- a-InGaZnO (In:Ga:Zn = 1:4:1), O atom (neighbours Ga at 1.82 Å (which has 4 O), Ga at 1.98 Å (5 O), In at 2.22 Å (5 O)), no defects, quench #7, broadening = 1 eV, energy calibrated to expt. ZnO peak: r2SCAN with half a core hole (remark: such values missed their lab check; a learned potential made the glass) onset of the O K-edge absorption (where the cross-section reaches 0.25 Mb) 532.01 eV, centroid of the O K-edge absorption (over 528 to 548 eV) 539.00 eV, peak energy of the O K-edge absorption (1st of 3 peaks) 535.2 eV, peak energy of the O K-edge absorption (2nd of 3 peaks) 539.3 eV, peak energy of the O K-edge absorption (3rd of 3 peaks) 545.1 eV
- amorphous In-Ga-Zn oxide (In:Ga:Zn = 3:2:1), O atom (neighbours In at 2.05 Å (which has 4 O), In at 2.11 Å (6 O), In at 2.28 Å (6 O)), defect-free, quenched sample 5, 1 eV broadening, energy scale calibrated to ZnO's measured peak: LAK with a full core hole on r2SCAN geometries (remark: such values missed their lab check; a learned potential made the glass) onset of the O K-edge absorption (where the cross-section reaches 0.25 Mb) 531.07 eV, centroid of the O K-edge absorption (over 528 to 548 eV) 537.87 eV, peak energy of the O K-edge absorption (1st of 3 peaks) 532.7 eV, peak energy of the O K-edge absorption (2nd of 3 peaks) 536.7 eV, peak energy of the O K-edge absorption (3rd of 3 peaks) 538.4 eV
- amorphous ternary oxide containing indium and zinc in a mole ratio of 1 to 3, hydroxyl's O at interstitial H (charge +1): LAK with a full core hole on r2SCAN geometries (remark: such values missed their lab check; a learned potential made the glass; some sites include a lasting rearrangement of the glass) onset of the O K-edge absorption (where the cross-section reaches 0.25 Mb, with 1 eV broadening, calibrated to ZnO's measured peak, mean over the 8 sites where it's bonded to 1 In and 2 Zn) 533.44 eV, onset of the O K-edge absorption (where the cross-section reaches 0.25 Mb, with 1 eV broadening, calibrated to ZnO's measured peak, mean over the 12 sites where it's bonded to 3 Zn) 533.60 eV, centroid of the O K-edge absorption (over 528 to 548 eV, with 1 eV broadening, calibrated to ZnO's measured peak, mean over 31 sites) 539.43 eV, centroid of the O K-edge absorption (over 528 to 548 eV, with 1 eV broadening, calibrated to ZnO's measured peak, lowest of 31 sites) 538.81 eV, centroid of the O K-edge absorption (over 528 to 548 eV, with 1 eV broadening, calibrated to ZnO's measured peak, highest of 31 sites) 540.07 eV, scatter (1σ) of the centroid of the O K-edge absorption (over 31 sites) 0.26 eV
- amorphous In-Zn oxide (In:Zn = 1:2), O atom (neighbours Zn at 1.97 Å (which has 4 O), Zn at 2.00 Å (4 O), In at 2.12 Å (6 O), Zn at 2.19 Å (5 O)), defect-free, quenched sample 3, 1 eV broadening, energy scale calibrated to ZnO's measured peak: LAK with a full core hole on r2SCAN geometries (remark: such values missed their lab check; a learned potential made the glass) onset of the O K-edge absorption (where the cross-section reaches 0.25 Mb) 531.53 eV, centroid of the O K-edge absorption (over 528 to 548 eV) 538.46 eV, peak energy of the O K-edge absorption (1st of 4 peaks) 533.2 eV, peak energy of the O K-edge absorption (2nd of 4 peaks) 536.4 eV, peak energy of the O K-edge absorption (3rd of 4 peaks) 538.8 eV, peak energy of the O K-edge absorption (4th of 4 peaks) 546.0 eV
- amorphous In-Ga oxide (In:Ga = 3:1), O atom (of a hydroxyl; neighbours Ga at 2.05 Å (which has 6 O), In at 2.15 Å (6 O); H at 0.973 Å; 0.97 Å from the defect) at interstitial H (charge +1; as a hydroxyl; nearest metals Ga at 2.2 Å, In at 2.6 Å, In at 3.0 Å, Ga at 3.1 Å and In at 3.2 Å), 1 eV broadening, energy scale calibrated to ZnO's measured peak: r2SCAN with a full core hole (remark: such values missed their lab check; a learned potential made the glass) onset of the O K-edge absorption (where the cross-section reaches 0.25 Mb) 533.07 eV, centroid of the O K-edge absorption (over 528 to 548 eV) 539.40 eV, peak energy of the O K-edge absorption (1st of 4 peaks) 535.7 eV, peak energy of the O K-edge absorption (2nd of 4 peaks) 538.2 eV, peak energy of the O K-edge absorption (3rd of 4 peaks) 541.5 eV, peak energy of the O K-edge absorption (4th of 4 peaks) 546.8 eV
- amorphous ternary oxide containing gallium and zinc in a mole ratio of 5 to 1, O atom (of a hydroxyl; neighbours Ga at 1.95 Å (which has 4 O), Ga at 1.99 Å (5 O); H at 0.977 Å; 0.98 Å from the defect) at interstitial H (charge +1; as a hydroxyl; nearest metals Ga at 2.5 Å, Ga at 2.5 Å, Zn at 2.6 Å, Zn at 2.9 Å and Ga at 3.1 Å), spectral broadening 1 eV, measured ZnO peak used as the energy calibration standard: r2SCAN with half a core hole (remark: such values missed their lab check; a learned potential made the glass) onset of the O K-edge absorption (where the cross-section reaches 0.25 Mb) 534.29 eV, centroid of the O K-edge absorption (over 528 to 548 eV) 540.14 eV, peak energy of the O K-edge absorption (1st of 2 peaks) 536.3 eV, peak energy of the O K-edge absorption (2nd of 2 peaks) 539.5 eV
- amorphous ternary oxide containing indium and zinc in a mole ratio of 1 to 5, O atom (neighbours Zn at 1.92 Å (which has 4 O), Zn at 1.98 Å (4 O), In at 2.18 Å (6 O), In at 2.20 Å (6 O)), no defects, quench #1, broadening = 1 eV, energy calibrated to expt. ZnO peak: r2SCAN with a full core hole (remark: such values missed their lab check; a learned potential made the glass) onset of the O K-edge absorption (where the cross-section reaches 0.25 Mb) 531.82 eV, centroid of the O K-edge absorption (over 528 to 548 eV) 538.51 eV, peak energy of the O K-edge absorption (1st of 3 peaks) 533.2 eV, peak energy of the O K-edge absorption (2nd of 3 peaks) 534.5 eV, peak energy of the O K-edge absorption (3rd of 3 peaks) 538.1 eV
- amorphous Ga-Zn oxide (Ga:Zn = 1:1), O atom (neighbours Ga at 1.85 Å (which has 5 O), Ga at 1.97 Å (5 O), Zn at 2.00 Å (5 O)), defect-free, quenched sample 5, 1 eV broadening, energy scale calibrated to ZnO's measured peak: LAK with a full core hole on r2SCAN geometries (remark: such values missed their lab check; a learned potential made the glass) onset of the O K-edge absorption (where the cross-section reaches 0.25 Mb) 531.65 eV, centroid of the O K-edge absorption (over 528 to 548 eV) 538.88 eV, peak energy of the O K-edge absorption (1st of 3 peaks) 534.0 eV, peak energy of the O K-edge absorption (2nd of 3 peaks) 538.9 eV, peak energy of the O K-edge absorption (3rd of 3 peaks) 546.1 eV
- amorphous ternary oxide containing indium and zinc in a mole ratio of 1 to 1, O atom (of a hydroxyl; neighbours In at 2.13 Å (which has 6 O), In at 2.24 Å (6 O); H at 0.975 Å; 0.98 Å from the defect) at interstitial H (charge +1; as a hydroxyl; nearest metals In at 2.6 Å, In at 2.6 Å, In at 2.8 Å, Zn at 2.9 Å and Zn at 3.1 Å), spectral broadening 1 eV, measured ZnO peak used as the energy calibration standard: r2SCAN with half a core hole (remark: such values missed their lab check; a learned potential made the glass) onset of the O K-edge absorption (where the cross-section reaches 0.25 Mb) 533.04 eV, centroid of the O K-edge absorption (over 528 to 548 eV) 539.56 eV, peak energy of the O K-edge absorption (1st of 3 peaks) 534.9 eV, peak energy of the O K-edge absorption (2nd of 3 peaks) 538.5 eV, peak energy of the O K-edge absorption (3rd of 3 peaks) 545.8 eV
- a-InGaZnO (In:Ga:Zn = 2:1:3), O atom (neighbours In at 2.16 Å (which has 6 O), In at 2.17 Å (6 O), In at 2.19 Å (5 O), In at 2.20 Å (5 O); 2.98 Å from the defect) at an O vacancy (charge +2; the missing O was bonded to 2 In and 2 Zn; nearest metals In at 2.3 Å, In at 2.6 Å, Zn at 2.7 Å, Zn at 3.0 Å and Zn at 3.1 Å), spectral broadening 1 eV, measured ZnO peak used as the energy calibration standard: LAK with a full core hole on r2SCAN geometries (remark: such values missed their lab check; a learned potential made the glass) onset of the O K-edge absorption (where the cross-section reaches 0.25 Mb) 531.51 eV, centroid of the O K-edge absorption (over 528 to 548 eV) 538.11 eV, peak energy of the O K-edge absorption (1st of 3 peaks) 532.9 eV, peak energy of the O K-edge absorption (2nd of 3 peaks) 538.0 eV, peak energy of the O K-edge absorption (3rd of 3 peaks) 540.5 eV
- a-InGaZnO (In:Ga:Zn = 2:1:1), O atom (neighbours Ga at 1.88 Å (which has 5 O), Zn at 2.08 Å (4 O), Zn at 2.10 Å (5 O), In at 2.15 Å (5 O)), no defects, quench #7, broadening = 1 eV, energy calibrated to expt. ZnO peak: LAK with a full core hole on r2SCAN geometries (remark: such values missed their lab check; a learned potential made the glass) onset of the O K-edge absorption (where the cross-section reaches 0.25 Mb) 531.93 eV, centroid of the O K-edge absorption (over 528 to 548 eV) 538.79 eV, peak energy of the O K-edge absorption (1st of 3 peaks) 534.0 eV, peak energy of the O K-edge absorption (2nd of 3 peaks) 537.6 eV, peak energy of the O K-edge absorption (3rd of 3 peaks) 543.6 eV
- amorphous ternary oxide containing indium and zinc in a mole ratio of 2 to 1, O atom (neighbours In at 2.13 Å (which has 5 O), In at 2.22 Å (5 O), In at 2.25 Å (5 O), In at 2.31 Å (6 O); 2.76 Å from the defect) at an O vacancy (charge +2; the missing O was bonded to 3 In; nearest metals In at 2.2 Å, In at 2.2 Å, In at 2.8 Å, In at 3.3 Å and In at 3.6 Å), spectral broadening 1 eV, measured ZnO peak used as the energy calibration standard: r2SCAN with a full core hole (remark: such values missed their lab check; a learned potential made the glass; includes a lasting rearrangement of the glass) onset of the O K-edge absorption (where the cross-section reaches 0.25 Mb) 531.30 eV, centroid of the O K-edge absorption (over 528 to 548 eV) 538.04 eV, peak energy of the O K-edge absorption (1st of 3 peaks) 533.4 eV, peak energy of the O K-edge absorption (2nd of 3 peaks) 538.6 eV, peak energy of the O K-edge absorption (3rd of 3 peaks) 542.6 eV
- amorphous In-Ga-Zn oxide (In:Ga:Zn = 10:1:1), O atom (neighbours Zn at 2.06 Å (which has 5 O), In at 2.10 Å (5 O), In at 2.17 Å (6 O), In at 2.19 Å (6 O)), defect-free, quenched sample 5, 1 eV broadening, energy scale calibrated to ZnO's measured peak: r2SCAN with half a core hole (remark: such values missed their lab check; a learned potential made the glass) onset of the O K-edge absorption (where the cross-section reaches 0.25 Mb) 531.56 eV, centroid of the O K-edge absorption (over 528 to 548 eV) 538.68 eV, peak energy of the O K-edge absorption (1st of 3 peaks) 533.8 eV, peak energy of the O K-edge absorption (2nd of 3 peaks) 538.0 eV, peak energy of the O K-edge absorption (3rd of 3 peaks) 542.0 eV
- amorphous Ga-Zn oxide (Ga:Zn = 1:5), O atom (neighbours Zn at 1.94 Å (which has 4 O), Zn at 1.96 Å (4 O), Zn at 1.97 Å (4 O), Zn at 1.99 Å (4 O)), defect-free, quenched sample 7, 1 eV broadening, energy scale calibrated to ZnO's measured peak: LAK with a full core hole on r2SCAN geometries (remark: such values missed their lab check; a learned potential made the glass) onset of the O K-edge absorption (where the cross-section reaches 0.25 Mb) 532.32 eV, centroid of the O K-edge absorption (over 528 to 548 eV) 538.55 eV, peak energy of the O K-edge absorption (1st of 2 peaks) 534.9 eV, peak energy of the O K-edge absorption (2nd of 2 peaks) 543.0 eV
- amorphous InGaZnO4 quenched at 3 K/ps, O atom (neighbours Ga at 1.88 Å (which has 4 O), Zn at 1.93 Å (4 O), Zn at 2.08 Å (4 O), Zn at 2.11 Å (4 O); 2.5 Å from the defect) at an O vacancy (charge +2; the missing O was bonded to 1 In, 1 Ga and 2 Zn; nearest metals Zn at 2.1 Å, In at 2.2 Å, Zn at 2.3 Å, Ga at 2.6 Å and Ga at 3.6 Å), spectral broadening 1 eV, measured ZnO peak used as the energy calibration standard: r2SCAN with half a core hole (remark: such values missed their lab check; a learned potential made the glass; includes a lasting rearrangement of the glass) onset of the O K-edge absorption (where the cross-section reaches 0.25 Mb) 532.45 eV, centroid of the O K-edge absorption (over 528 to 548 eV) 539.18 eV, peak energy of the O K-edge absorption (1st of 3 peaks) 534.3 eV, peak energy of the O K-edge absorption (2nd of 3 peaks) 536.9 eV, peak energy of the O K-edge absorption (3rd of 3 peaks) 543.8 eV
- amorphous In-Ga-Zn oxide (In:Ga:Zn = 3:1:2), O atom (neighbours Ga at 1.81 Å (which has 4 O), Zn at 2.00 Å (4 O), In at 2.22 Å (6 O)), defect-free, quenched sample 5, 1 eV broadening, energy scale calibrated to ZnO's measured peak: r2SCAN with half a core hole (remark: such values missed their lab check; a learned potential made the glass) onset of the O K-edge absorption (where the cross-section reaches 0.25 Mb) 531.63 eV, centroid of the O K-edge absorption (over 528 to 548 eV) 538.93 eV, peak energy of the O K-edge absorption (1st of 3 peaks) 535.0 eV, peak energy of the O K-edge absorption (2nd of 3 peaks) 538.6 eV, peak energy of the O K-edge absorption (3rd of 3 peaks) 546.4 eV
- a-InGaZnO (In:Ga:Zn = 1:3:6), O atom (neighbours Ga at 1.90 Å (which has 4 O), Zn at 1.97 Å (4 O), Zn at 2.02 Å (4 O), Zn at 2.09 Å (4 O); 1.88 Å from the defect) at an O vacancy (charge +2; the missing O was bonded to 1 Ga and 2 Zn; nearest metals Zn at 1.8 Å, Ga at 2.4 Å, Zn at 2.5 Å, Zn at 2.7 Å and Ga at 2.8 Å), spectral broadening 1 eV, measured ZnO peak used as the energy calibration standard: r2SCAN with half a core hole (remark: such values missed their lab check; a learned potential made the glass; includes a lasting rearrangement of the glass) onset of the O K-edge absorption (where the cross-section reaches 0.25 Mb) 532.46 eV, centroid of the O K-edge absorption (over 528 to 548 eV) 538.75 eV, peak energy of the O K-edge absorption (1st of 3 peaks) 534.2 eV, peak energy of the O K-edge absorption (2nd of 3 peaks) 536.2 eV, peak energy of the O K-edge absorption (3rd of 3 peaks) 539.3 eV
- amorphous In-Ga-Zn oxide (In:Ga:Zn = 5:1:6), O atom (neighbours Zn at 2.01 Å (which has 4 O), Zn at 2.03 Å (4 O), In at 2.04 Å (5 O), In at 2.18 Å (6 O)), defect-free, quenched sample 7, 1 eV broadening, energy scale calibrated to ZnO's measured peak: LAK with a full core hole on r2SCAN geometries (remark: such values missed their lab check; a learned potential made the glass) onset of the O K-edge absorption (where the cross-section reaches 0.25 Mb) 531.71 eV, centroid of the O K-edge absorption (over 528 to 548 eV) 538.43 eV, peak energy of the O K-edge absorption (1st of 3 peaks) 533.8 eV, peak energy of the O K-edge absorption (2nd of 3 peaks) 539.2 eV, peak energy of the O K-edge absorption (3rd of 3 peaks) 541.9 eV
- amorphous ternary oxide containing indium and gallium in a mole ratio of 1 to 1, O atom (neighbours In at 2.07 Å (which has 6 O), In at 2.08 Å (6 O), In at 2.11 Å (6 O)), no defects, quench #7, broadening = 1 eV, energy calibrated to expt. ZnO peak: r2SCAN with a full core hole (remark: such values missed their lab check; a learned potential made the glass) onset of the O K-edge absorption (where the cross-section reaches 0.25 Mb) 531.37 eV, centroid of the O K-edge absorption (over 528 to 548 eV) 538.34 eV, peak energy of the O K-edge absorption (1st of 3 peaks) 533.1 eV, peak energy of the O K-edge absorption (2nd of 3 peaks) 537.5 eV, peak energy of the O K-edge absorption (3rd of 3 peaks) 543.1 eV
- amorphous ternary oxide containing indium and gallium in a mole ratio of 2 to 1, O atom (neighbours Ga at 1.86 Å (which has 5 O), Ga at 1.87 Å (6 O), In at 2.15 Å (6 O)), no defects, quench #4, broadening = 1 eV, energy calibrated to expt. ZnO peak: r2SCAN with a full core hole (remark: such values missed their lab check; a learned potential made the glass) onset of the O K-edge absorption (where the cross-section reaches 0.25 Mb) 532.06 eV, centroid of the O K-edge absorption (over 528 to 548 eV) 539.10 eV, peak energy of the O K-edge absorption (1st of 2 peaks) 533.7 eV, peak energy of the O K-edge absorption (2nd of 2 peaks) 541.4 eV
- amorphous In-Ga oxide (In:Ga = 1:2), O atom (neighbours Ga at 1.82 Å (which has 4 O), In at 2.21 Å (7 O), In at 2.22 Å (5 O); 2.97 Å from the defect) at an O vacancy (charge 0; the missing O was bonded to 1 In and 2 Ga; nearest metals In at 1.7 Å, Ga at 1.8 Å, Ga at 2.8 Å, Ga at 3.1 Å and In at 3.3 Å), 1 eV broadening, energy scale calibrated to ZnO's measured peak: r2SCAN with half a core hole (remark: such values missed their lab check; a learned potential made the glass; includes a lasting rearrangement of the glass) onset of the O K-edge absorption (where the cross-section reaches 0.25 Mb) 531.61 eV, centroid of the O K-edge absorption (over 528 to 548 eV) 538.64 eV, peak energy of the O K-edge absorption (1st of 6 peaks) 533.3 eV, peak energy of the O K-edge absorption (2nd of 6 peaks) 535.1 eV, peak energy of the O K-edge absorption (3rd of 6 peaks) 536.9 eV, peak energy of the O K-edge absorption (4th of 6 peaks) 540.0 eV
- amorphous ternary oxide containing indium and zinc in a mole ratio of 5 to 1, O atom (neighbours Zn at 1.94 Å (which has 4 O), In at 2.10 Å (6 O), In at 2.29 Å (5 O), In at 2.34 Å (5 O)), defect-free cell from quench 7, reconstructed into a lower-energy geometry, 1 eV spectral smearing, energy scale anchored to the experimental peak of ZnO: r2SCAN with a full core hole (remark: such values missed their lab check; a learned potential made the glass) onset of the O K-edge absorption (where the cross-section reaches 0.25 Mb) 531.53 eV, centroid of the O K-edge absorption (over 528 to 548 eV) 538.17 eV, peak energy of the O K-edge absorption (1st of 3 peaks) 533.6 eV, peak energy of the O K-edge absorption (2nd of 3 peaks) 538.0 eV, peak energy of the O K-edge absorption (3rd of 3 peaks) 540.2 eV
- amorphous Ga-Zn oxide (Ga:Zn = 1:2), O atom (of those within 4 Å) whose 1s level changes most at an O vacancy (charge 0): r2SCAN with a full core hole (remark: such values missed their lab check; a learned potential made the glass; some sites include a lasting rearrangement of the glass) onset of the O K-edge absorption (where the cross-section reaches 0.25 Mb, with 1 eV broadening, calibrated to ZnO's measured peak, mean over 28 sites) 532.08 eV, onset of the O K-edge absorption (where the cross-section reaches 0.25 Mb, with 1 eV broadening, calibrated to ZnO's measured peak, lowest of 28 sites) 531.26 eV, onset of the O K-edge absorption (where the cross-section reaches 0.25 Mb, with 1 eV broadening, calibrated to ZnO's measured peak, highest of 28 sites) 533.33 eV, scatter (1σ) of the onset of the O K-edge absorption (over 28 sites) 0.47 eV, onset of the O K-edge absorption (where the cross-section reaches 0.25 Mb, with 1 eV broadening, calibrated to ZnO's measured peak, mean over the 6 sites where it's bonded to 2 Ga and 1 Zn) 532.45 eV, onset of the O K-edge absorption (where the cross-section reaches 0.25 Mb, with 1 eV broadening, calibrated to ZnO's measured peak, mean over the 5 sites where it's bonded to 1 Ga and 2 Zn) 532.12 eV
- a-InGaZnO (In:Ga:Zn = 2:1:2), O atom (of a hydroxyl; neighbours Zn at 1.94 Å (which has 4 O), In at 2.06 Å (5 O); H at 0.987 Å; 0.99 Å from the defect) at interstitial H (charge +1; as a hydroxyl; nearest metals Zn at 2.5 Å, In at 2.7 Å, Zn at 2.7 Å, In at 2.8 Å and In at 3.5 Å), spectral broadening 1 eV, measured ZnO peak used as the energy calibration standard: r2SCAN with half a core hole (remark: such values missed their lab check; a learned potential made the glass; includes a lasting rearrangement of the glass) onset of the O K-edge absorption (where the cross-section reaches 0.25 Mb) 533.34 eV, centroid of the O K-edge absorption (over 528 to 548 eV) 540.08 eV, peak energy of the O K-edge absorption (1st of 2 peaks) 537.6 eV, peak energy of the O K-edge absorption (2nd of 2 peaks) 539.9 eV
- a-InGaZnO (In:Ga:Zn = 2:3:1), O atom (neighbours In at 2.10 Å (which has 5 O), In at 2.13 Å (5 O), In at 2.22 Å (6 O), In at 2.31 Å (6 O)), no defects, quench #2, broadening = 1 eV, energy calibrated to expt. ZnO peak: r2SCAN with half a core hole (remark: such values missed their lab check; a learned potential made the glass) onset of the O K-edge absorption (where the cross-section reaches 0.25 Mb) 531.78 eV, centroid of the O K-edge absorption (over 528 to 548 eV) 538.40 eV, peak energy of the O K-edge absorption (1st of 4 peaks) 533.2 eV, peak energy of the O K-edge absorption (2nd of 4 peaks) 537.3 eV, peak energy of the O K-edge absorption (3rd of 4 peaks) 538.9 eV, peak energy of the O K-edge absorption (4th of 4 peaks) 544.5 eV